r2SCAN meta-GGA run on Pt4Ge (space group No. 139) finished: net magnetic moment μ = 0.00 μ_B/atom